DFT results

We ran LDA on monoclinic Sb<sub>4</sub>S<sub>3</sub>Te<sub>3</sub> in C2/m, No. 12 and found that its cell volume per atom is 27.9 Å³ per atom.
When rhombohedral Al<sub>2</sub>GaInO<sub>6</sub> in R3, No. 146 is calculated with PET-OMat-S (machine-learned potential), the cell volume per atom is 10.1 Å³ per atom.